Ia-3 In₂O₃ with 4.8×10²⁰ Ge atoms/cm³ occupying 1.56% of the In positions (periodic array of neutral dopants, site beside 6 O, at the undoped r2SCAN lattice, a competing form, moved to the site beside 6 O, site symmetry 2) was studied in DFT (r2SCAN) (remark: not checked against measurements), where its ΔE with respect to the energetically preferred structure of site symmetry -3 equals 0.22 eV, its mean Ge nearest-neighbour bond length equals 1.979 angstrom, its minimum nearest-neighbour distance of Ge equals 1.916 angstrom, its longest Ge nearest-neighbor bond length equals 2.068 angstrom and its Ge off-centering distance equals 0.00 angstrom.